First-principles data

Formula, System, Theory, Remark, Result
hydrolysis of the Si–O bond in the SiO2 cluster model Si(OH)3-OSi(OSiH3)3 by H2O in aqueous solution, "3 additional explicit water molecules, pure water, associative mechanism", LC-ωPBE-D3(BJ)/SMD//B3LYP-D4, this method missed its lab check, "Gibbs energy barrier at 25 °C (largest rise from the reactants or any minimum reached first) 77.0 kJ/mol; log10 of the Eyring rate per bond in s⁻¹ (25 °C, in pure water) -0.7"
breaking of the Si–P bond of cluster SiF3–PH2 (model of phosphorus-doped Si) by HF2⁻ ions in water, "3 additional explicit waters, etchant concentration 1 mol/L, associative mechanism, alternative to the lowest-energy path located", ωB97M-V/SMD//B3LYP-D4, "this method missed its lab check; rough, as a constrained structure stands in for a saddle", Gibbs energy barrier at 25 °C (largest rise from the reactants or any minimum reached first) 51.5 kJ/mol
HF-promoted Si–N hydrolysis of the silicon nitride model cluster Si(NHSiH3)3-NH2 in water, "3 additional explicit waters, etchant concentration 1 mol/L, associative mechanism, alternative to the lowest-energy path located", PBE0-D3(BJ)/SMD//B3LYP-D4, this method missed its lab check; ωB97M-V's Si-N barriers are far below those from measured etch rates, Gibbs energy barrier at 25 °C (largest rise from the reactants or any minimum reached first) 54.0 kJ/mol
"breaking of the Cd-S bond in a cluster model of CdS, Cd(OH)(H2O)2-SH, on reaction with HF in the aqueous phase", "explicit solvation by 3 further H2O, 1 mol dm⁻³ etchant, mechanism in which the metal first coordinates the new ligand", PBE0-D3(BJ)/SMD//B3LYP-D4, "this method missed its lab check; the metal has fewer neighbors than in many solids, so may react far more easily than its film; the metal may hold too few waters; ωB97M-V's barriers on metals are below measured ones", "Gibbs energy barrier at 25 °C (largest rise from the reactants or any minimum reached first) 68.4 kJ/mol; log10 of the Eyring rate per bond in s⁻¹ (25 °C, 1 mol/L of etchant) 0.8"
aqueous cleavage of the Ge-O bond of Ge(GeH3)3-OH (a cluster model of germanium) by water, "3 additional explicit water molecules, pure water, associative mechanism", ωB97M-V/C-PCM//B3LYP-D4, this method missed its lab check, "Gibbs energy barrier at 25 °C (largest rise from the reactants or any minimum reached first) 113.4 kJ/mol; log10 of the Eyring rate per bond in s⁻¹ (25 °C, in pure water) -7.1"
the aqueous cleavage of the Si-O bond of Si(NH2)2(OH)-OSiH3 (a cluster model of silicon oxynitride) by H3PO4 with H3O⁺, "3 further explicit waters, etchant at 1 mol/L, its parts already together, associative path", r²SCAN-D4/SMD//B3LYP-D4, "this method missed its lab check; probably overstates the barrier, as another protonated group would leave first", "Gibbs energy barrier at 25 °C (largest rise from the reactants or any minimum reached first) 47.2 kJ/mol; log10 of the Eyring rate per bond in s⁻¹ (25 °C, 1 mol/L of preassociated etchant) 4.5"
oxidative attack of H2O2 on the Si–Si bond of SiH(SiH3)2–SiH3 (a cluster representing silicon) in water, "1 further explicit water, etchant at 1 mol/L, an alternative to the lowest path found, one-step oxidation", ωB97M-V/SMD//B3LYP-D4, this method missed its lab check, Gibbs energy barrier at 25 °C (largest rise from the reactants or any minimum reached first) 148.0 kJ/mol
"breaking of the Sn-O bond in a cluster model of SnO2, Sn(OH)F2-OSn(OH)3, on reaction with HF in the aqueous phase", "explicit solvation by 3 further H2O, 1 mol dm⁻³ etchant, mechanism in which the metal first coordinates the new ligand", ωB97M-V/C-PCM//B3LYP-D4, "this method missed its lab check; the metal has fewer neighbors than in many solids, so may react far more easily than its film; the metal may hold too few waters; ωB97M-V's barriers on metals are below measured ones; forms with a further bridge, which can be much lower, were left out", "Gibbs energy barrier at 25 °C (largest rise from the reactants or any minimum reached first) 68.3 kJ/mol; log10 of the Eyring rate per bond in s⁻¹ (25 °C, 1 mol/L of etchant) 0.8"
cleavage of the Si–H bond in the silicon cluster model SiH(SiH3)2–H by HF in aqueous solution, "1 M etchant, 4 more waters treated explicitly, associative channel", DLPNO-CCSD(T)/CBS//B3LYP-D4 plus ωB97M-V/SMD solvation, this method missed its lab check, "Gibbs energy barrier at 25 °C (largest rise from the reactants or any minimum reached first) 101.5 kJ/mol; log10 of the Eyring rate per bond in s⁻¹ (25 °C, 1 mol/L of etchant) -5.0"
the aqueous cleavage of the Si-O bond of SiF3-OSiH3 (a cluster model of SiO2) by OH⁻, "6 further explicit waters, etchant at 1 mol/L, associative path", ωB97M-V/SMD//B3LYP-D4, this method missed its lab check, "Gibbs energy barrier at 25 °C (largest rise from the reactants or any minimum reached first) 52.5 kJ/mol; log10 of the Eyring rate per bond in s⁻¹ (25 °C, 1 mol/L of etchant) 3.6"
aqueous-phase Ge–O bond scission by F⁻ in the Ge(OH)3-OSiH3 model cluster for the oxide of SiGe, "microsolvated with 1 extra H2O, 1 mol·L⁻¹ etchant, associative (via adduct)", ωB97M-V/C-PCM//B3LYP-D4, this method missed its lab check; with so few waters the barrier may be far off, "Gibbs energy barrier at 25 °C (largest rise from the reactants or any minimum reached first) 54.0 kJ/mol; log10 of the Eyring rate per bond in s⁻¹ (25 °C, 1 mol/L of etchant) 3.3"
aqueous cleavage of the Si-Si bond of SiF3-SiH2PH2 (a cluster model of phosphorus-doped silicon) by HF, "3 additional explicit waters, etchant concentration 1 mol/L, associative mechanism, alternative to the lowest-energy path located", ωB97M-V/SMD//B3LYP-D4, this method missed its lab check, Gibbs energy barrier at 25 °C (largest rise from the reactants or any minimum reached first) 109.1 kJ/mol
Ge-Ge bond-breaking attack of OH⁻(aq) on the GeH2(GeH3)-GeH3 cluster model of germanium, "reactants plus 6 explicit H2O, etchant conc. 1 M, direct non-adduct route", ωB97M-V/C-PCM//B3LYP-D4, this method missed its lab check; ωB97M-V's barriers for Ge and SiGe are far above those from measured etch rates, "Gibbs energy barrier at 25 °C (largest rise from the reactants or any minimum reached first) 109.5 kJ/mol; log10 of the Eyring rate per bond in s⁻¹ (25 °C, 1 mol/L of etchant) -6.4"
"aqueous cleavage of the Si-O bond of SiF-O at a corner of the prism Si6O9, on the edge between its two triangles, whose other corners bear H (a cluster model of SiO2) by F⁻", "1 M etchant, 3 more waters treated explicitly, associative channel", ωB97M-V/SMD//B3LYP-D4, this method missed its lab check, "Gibbs energy barrier at 25 °C (largest rise from the reactants or any minimum reached first) 50.1 kJ/mol; log10 of the Eyring rate per bond in s⁻¹ (25 °C, 1 mol/L of etchant) 4.0; log10 of the second-order Eyring rate constant per bond in L mol⁻¹ s⁻¹ (25 °C, dilute limit) 4.3"
aqueous-phase scission of the silicon–germanium bond in SiH(GeH3)2-GeH3 (a molecular model for SiGe) by the NH2O⁻ ion, "1 M etchant, 3 more waters treated explicitly, associative channel", r²SCAN-D4/SMD//B3LYP-D4, this method missed its lab check; ωB97M-V's barriers for Ge and SiGe are far above those from measured etch rates, "Gibbs energy barrier at 25 °C (largest rise from the reactants or any minimum reached first) 61.3 kJ/mol; log10 of the Eyring rate per bond in s⁻¹ (25 °C, 1 mol/L of etchant) 2.1"
F⁻-induced Ge-Si bond rupture with NH4⁺ present in the GeH(SiH3)(OH)-SiH3 cluster model of SiGe in aqueous media, "1 M pre-complexed etchant, +3 explicit H2O, direct reaction, no adduct formed", LC-ωPBE-D3(BJ)/SMD//B3LYP-D4, "this method missed its lab check; rough, as its top isn't a saddle; ωB97M-V's barriers for Ge and SiGe are far above those from measured etch rates", "Gibbs energy barrier at 25 °C (largest rise from the reactants or any minimum reached first) 151.1 kJ/mol; log10 of the Eyring rate per bond in s⁻¹ (25 °C, 1 mol/L of preassociated etchant) -13.7"
aqueous oxidation of the Si-P bond of SiH2(OH)-PH2 (a cluster model of phosphorus-doped silicon) by ClO⁻, "1 M etchant, +3 explicit H2O, multi-step oxidation", PBE0-D3(BJ)/SMD//B3LYP-D4, "this method missed its lab check; only the oxidant's O transfer was searched, and its Cl transfer may be much faster", "Gibbs energy barrier at 25 °C (largest rise from the reactants or any minimum reached first) 37.8 kJ/mol; log10 of the Eyring rate per bond in s⁻¹ (25 °C, 1 mol/L of etchant) 6.2"
the aqueous cleavage of the Si-O bond of Si(CF3)(OH)2-OSiH3 (a cluster model of a low-k film or a silane's monolayer) by H3PO4, "3 further explicit waters, etchant at 1 mol/L, associative path", LC-ωPBE-D3(BJ)/SMD//B3LYP-D4, this method missed its lab check, "Gibbs energy barrier at 25 °C (largest rise from the reactants or any minimum reached first) 51.4 kJ/mol; log10 of the Eyring rate per bond in s⁻¹ (25 °C, 1 mol/L of etchant) 3.8"
Si–Br bond cleavage by F⁻ in Si(SiH3)3–Br (a cluster model of halogen-etched silicon) in aqueous solution, "1 M etchant, 6 more waters treated explicitly, associative channel", PBE0-D3(BJ)/SMD//B3LYP-D4, "this method missed its lab check; rough, as its top isn't a saddle", "Gibbs energy barrier at 25 °C (largest rise from the reactants or any minimum reached first) 31.4 kJ/mol; log10 of the Eyring rate per bond in s⁻¹ (25 °C, 1 mol/L of etchant) 7.3"
hydrolysis of the Ge–Si bond in the SiGe cluster model Ge(SiH3)(OH)F-SiH3 by H2O in aqueous solution, "3 additional explicit water molecules, pure water, associative mechanism", PBE0-D3(BJ)/SMD//B3LYP-D4, this method missed its lab check; ωB97M-V's barriers for Ge and SiGe are far above those from measured etch rates, "Gibbs energy barrier at 25 °C (largest rise from the reactants or any minimum reached first) 150.5 kJ/mol; log10 of the Eyring rate per bond in s⁻¹ (25 °C, in pure water) -13.6"
the aqueous cleavage of the Si-O bond of SiF3-OSi(NH2)3 (a cluster model of silicon oxynitride) by water (helped by H3PO4), "3 further explicit waters, etchant at 1 mol/L, an alternative to the lowest path found, associative path", r²SCAN-D4/SMD//B3LYP-D4, "this method missed its lab check; rough, as a constrained structure stands in for a saddle", Gibbs energy barrier at 25 °C (largest rise from the reactants or any minimum reached first) 37.8 kJ/mol
"breaking of the In-As bond in a cluster model of InAs, In(OH)2(H2O)-AsH2, on reaction with HF in the aqueous phase", "microsolvated with 1 extra explicit H₂O, c(etchant) = 1 mol L⁻¹, new group adds to the metal first", PBE0-D3(BJ)/SMD//B3LYP-D4, "this method missed its lab check; the metal has fewer neighbors than in many solids, so may react far more easily than its film; the metal may hold too few waters; ωB97M-V's barriers on metals are below measured ones", "Gibbs energy barrier at 25 °C (largest rise from the reactants or any minimum reached first) 93.0 kJ/mol; log10 of the Eyring rate per bond in s⁻¹ (25 °C, 1 mol/L of etchant) -3.5"
the aqueous cleavage of the Si-N bond of Si(OH)3-NHSiH3 (a cluster model of silicon nitride) by H3PO4, "no further explicit waters, etchant at 1 mol/L, associative path", ωB97M-V/C-PCM//B3LYP-D4, this method missed its lab check; ωB97M-V's Si-N barriers are far below those from measured etch rates, "Gibbs energy barrier at 25 °C (largest rise from the reactants or any minimum reached first) 34.6 kJ/mol; log10 of the Eyring rate per bond in s⁻¹ (25 °C, 1 mol/L of etchant) 6.7"
aqueous oxidation of the Si-Sb bond of SiH2(OH)-SbH2 (a cluster model of antimony-doped silicon) by peracetic acid, "3 additional explicit water molecules, 1 M etchant, stepwise oxidation, alternative to the lowest pathway found", LC-ωPBE-D3(BJ)/SMD//B3LYP-D4, this method missed its lab check, Gibbs energy barrier at 25 °C (largest rise from the reactants or any minimum reached first) 105.4 kJ/mol
"aqueous reaction Al(OH)2(H2O)-OSi(OH)3 + H3PO4 (Al–O cleavage, Al silicate cluster model)", "alternative path (not the lowest found) with the incoming ligand adding to the metal first, 3 extra explicit waters, 1 M etchant", LC-ωPBE-D3(BJ)/SMD//B3LYP-D4, "this method missed its lab check; the metal has fewer neighbors than in many solids, so may react far more easily than its film; the metal may hold too few waters; ωB97M-V's barriers on metals are below measured ones; forms with a further bridge, which can be much lower, were left out", Gibbs energy barrier at 25 °C (largest rise from the reactants or any minimum reached first) 46.9 kJ/mol
wet-chemical oxidation by aqueous H2SO5 of the Si-Si bond of Si(OH)F-Si on a Si(100)-like edge of a 10-atom Si cage cluster passivated with H, "microsolvated by 3 additional waters, 1 M etchant with its components preassociated, oxidation via a stepwise route", ωB97M-V/C-PCM//B3LYP-D4, this method missed its lab check; a lower path may exist, "Gibbs energy barrier at 25 °C (largest rise from the reactants or any minimum reached first) 91.5 kJ/mol; log10 of the Eyring rate per bond in s⁻¹ (25 °C, 1 mol/L of preassociated etchant) -3.2"
the aqueous cleavage of the Y-O bond of Y(OH)2(H2O)-OSi(OH)3 (a cluster model of a silicate of Y) by H3PO4, "3 further explicit waters, etchant at 1 mol/L, a path on which the metal first binds the new group", ωB97M-V/SMD//B3LYP-D4, "this method missed its lab check; the metal has fewer neighbors than in many solids, so may react far more easily than its film; the metal may hold too few waters; ωB97M-V's barriers on metals are below measured ones; forms with a further bridge, which can be much lower, were left out", "Gibbs energy barrier at 25 °C (largest rise from the reactants or any minimum reached first) 42.9 kJ/mol; log10 of the Eyring rate per bond in s⁻¹ (25 °C, 1 mol/L of etchant) 5.3"
Si–Ge oxidation reaction between ClO⁻ and the SiH(GeH3)2–GeH3 molecular cluster model of SiGe in aqueous solution, "1 M etchant, +3 explicit H2O, multi-step oxidation", r²SCAN-D4/SMD//B3LYP-D4, "this method missed its lab check; only the oxidant's O transfer was searched, and its Cl transfer may be much faster; ωB97M-V's barriers for Ge and SiGe are far above those from measured etch rates", "Gibbs energy barrier at 25 °C (largest rise from the reactants or any minimum reached first) 45.5 kJ/mol; log10 of the Eyring rate per bond in s⁻¹ (25 °C, 1 mol/L of etchant) 4.8"
the aqueous cleavage of the Ge-Ge bond of Ge(GeH3)(OH)2-GeH3 (a cluster model of germanium) by HF2⁻, "3 further explicit waters, etchant at 1 mol/L, an alternative to the lowest path found, associative path", r²SCAN-D4/SMD//B3LYP-D4, this method missed its lab check; ωB97M-V's barriers for Ge and SiGe are far above those from measured etch rates, Gibbs energy barrier at 25 °C (largest rise from the reactants or any minimum reached first) 109.4 kJ/mol
Hf–N bond cleavage in Hf(OH)3-NHHf(OH)3 (a cluster model of an oxidized hafnium nitride surface) by HF2⁻ in aqueous solution, "explicit solvation by 3 further H2O, 1 mol dm⁻³ etchant, mechanism in which the metal first coordinates the new ligand", LC-ωPBE-D3(BJ)/SMD//B3LYP-D4, "this method missed its lab check; rough, as its top isn't a saddle; the metal has fewer neighbors than in many solids, so may react far more easily than its film; the metal may hold too few waters; ωB97M-V's barriers on metals are below measured ones; forms with a further bridge, which can be much lower, were left out", "Gibbs energy barrier at 25 °C (largest rise from the reactants or any minimum reached first) 70.3 kJ/mol; log10 of the Eyring rate per bond in s⁻¹ (25 °C, 1 mol/L of etchant) 0.5"
HF-induced Si–O bond scission in Si(CH3)F2–OSiH3 (low-k OSG cluster model) in water, "1 M etchant, 3 more waters treated explicitly, associative channel", LC-ωPBE-D3(BJ)/SMD//B3LYP-D4, this method missed its lab check, "Gibbs energy barrier at 25 °C (largest rise from the reactants or any minimum reached first) 54.3 kJ/mol; log10 of the Eyring rate per bond in s⁻¹ (25 °C, 1 mol/L of etchant) 3.3"
splitting of the silicon–chlorine bond of Si(SiH3)3–Cl (a cluster mimicking silicon etched with a halogen) by HF2⁻ in water, "microsolvated with 1 extra H2O, 1 mol·L⁻¹ etchant, associative (via adduct)", PBE0-D3(BJ)/SMD//B3LYP-D4, this method missed its lab check; with so few waters the barrier may be far off, "Gibbs energy barrier at 25 °C (largest rise from the reactants or any minimum reached first) 27.2 kJ/mol; log10 of the Eyring rate per bond in s⁻¹ (25 °C, 1 mol/L of etchant) 8.0"